HSE06 + spin-orbit coupling gives conduction electrons in SrZn(CN2)2 (Cmcm) a highest power factor over relaxation time (300 K) of 5.3 ×10¹⁰ W/(m K² s), a highest power factor over relaxation time (600 K) of 13 ×10¹⁰ W/(m K² s) and a highest power factor over relaxation time (900 K) of 22 ×10¹⁰ W/(m K² s).

r2SCAN gives Ca3FeN3 (P6_3/m) a rms displacement along one axis at 298 K (Ca) of 0.083 Å, a rms displacement along one axis at 298 K (Fe) of 0.070 Å and a rms displacement along one axis at 298 K (N) of 0.086 Å.

r2SCAN+rVV10 gives Bi2Sb2Te3 (R-3m) a states at Fermi level with spin-orbit coupling of 0.05 per eV per atom.

r2SCAN predicts that TiNiSi-type MnCoGe (at 300 K) has a cubic forces at classical thermal displacements percent of harmonic of 18, a four phonon percent of heat carrying phonons scattering of 6 and a tunnelling percent of conductivity of 4.